Calculated properties

C3H6N6O5 (P21/c, #14), external pressure of 1.5 GPa by HSE06+D3(BJ) → calculated minimum direct band gap 3.280 eV, orientationally averaged effective hole mass (harmonic average) 5.315 m0